Simulation summary

Calculations on Ti15TcN8 (space group Imm2) with DFT-r2SCAN yield a ρ_calc of 5.27 g/cm³, an E_coh of 6.18 eV per atom and a total density of states (TDOS) at EF of 0.518 per eV per atom.
Calculations on GaMgAgTe3 (space group Cm, monoclinic) with DFT-r2SCAN yield a ρ_calc of 5.08 g/cm³, an energy above the lowest-energy combination of other phases of 29 meV/atom and an E_coh of 2.92 eV per atom.
With DFT-r2SCAN, we obtain for MgGa2SnN4 (space group I-4) a ρ_calc of 5.60 g/cm³, an energy above the lowest-energy combination of other phases of 34 meV/atom and an E_coh of 4.27 eV per atom.
With DFT-r2SCAN, we obtain for Ni4SmSi (space group Cmmm, orthorhombic) a ρ_calc of 8.42 g/cm³, an energy above the lowest-energy combination of other phases of -53 meV/atom and a total density of states (TDOS) at EF of 0.62 per eV per atom.
With r2SCAN+rVV10, we obtain for ScV3O9 (space group C2/c) a ρ_calc of 2.73 g/cm³, an energy above the lowest-energy combination of other phases of 28 meV/atom and an E_coh of 6.23 eV per atom.
Calculations on SnBi2S4 (space group R-3m, rhombohedral) with DFT-r2SCAN yield a ρ_calc of 5.94 g/cm³, an energy above the lowest-energy combination of other phases of 45 meV/atom and an E_coh of 3.21 eV per atom.
Calculations on PdMnF6 (space group R-3, rhombohedral) with r2SCAN+rVV10 yield a ρ_calc of 4.85 g/cm³, an energy above the lowest-energy combination of other phases of -62 meV/atom and an E_coh of 3.90 eV per atom.
Calculations on Nb3Se4 (space group P63/m, hexagonal) with r2SCAN+rVV10 yield a ρ_calc of 6.50 g/cm³, an energy above the lowest-energy combination of other phases of -37 meV/atom, an E_coh of 5.48 eV per atom and a total density of states (TDOS) at EF of 0.45 per eV per atom.
Calculations on SnGaY2 (space group P21/m, monoclinic) with DFT-PBEsol yield a ρ_calc of 6.12 g/cm³, an energy above the lowest-energy combination of other phases of 0 meV/atom and a total density of states (TDOS) at EF of 0.71 per eV per atom.
Calculations on Cu2TlTe3 (space group Cc, monoclinic) with r2SCAN+rVV10 yield a ρ_calc of 6.97 g/cm³, an energy above the lowest-energy combination of other phases of 34 meV/atom, an E_coh of 3.14 eV per atom and a total density of states (TDOS) at EF of 0.41 per eV per atom.
With r2SCAN+U, we obtain for LiMn(PO4)F (space group P-1) a ρ_calc of 3.39 g/cm³ and an energy above the lowest-energy combination of other phases of 6 meV/atom.
With r2SCAN0, we obtain for YCa8Sr23O32 (space group P4/mmm, tetragonal) a ρ_calc of 4.75 g/cm³ and an energy above the lowest-energy combination of other phases of 54 meV/atom.